{"compound": "tetragonal Co4Al3Si", "space_group": "P4/mmm, #123", "method": "MACE-MPA-0 (machine-learned potential)", "elastic tensor component C44 [GPa]": 138.6, "highest zone-center phonon frequency of the computed cell [cm⁻¹]": 395.6, "VRH Poisson's ratio": 0.273, "isotropic aggregate VP [km/s]": 7.380, "transverse wave speed cT in a polycrystalline solid [km/s]": 4.125, "elastic Debye temperature θD [K]": 609.8}
{"compound": "trigonal MgYCuAsP", "space_group": "P3m1, #156", "system": "2 + 2 superlattice", "method": "r2SCAN meta-GGA", "elastic tensor component C44 [GPa]": 46.68, "VRH Poisson's ratio": 0.244, "isotropic aggregate VP [km/s]": 5.560, "transverse wave speed cT in a polycrystalline solid [km/s]": 3.235, "elastic Debye temperature θD [K]": 395.8}
{"compound": "tetragonal VZnAl2", "space_group": "I-4m2, #119", "method": "PET-OMAD-S (machine-learned potential)", "elastic tensor component C44 [GPa]": 91.78, "highest zone-center phonon frequency of the computed cell [cm⁻¹]": 360.4, "VRH Poisson's ratio": 0.229, "isotropic aggregate VP [km/s]": 6.781, "transverse wave speed cT in a polycrystalline solid [km/s]": 4.019, "elastic Debye temperature θD [K]": 548.8}
{"compound": "hexagonal Fe3Ru", "space_group": "P6_3/mmc, #194", "method": "SevenNet-0 (machine-learned potential)", "elastic tensor component C44 [GPa]": 41.22, "highest zone-center phonon frequency of the computed cell [cm⁻¹]": 286.5, "VRH Poisson's ratio": 0.367, "isotropic aggregate VP [km/s]": 4.546, "transverse wave speed cT in a polycrystalline solid [km/s]": 2.082, "elastic Debye temperature θD [K]": 306.4}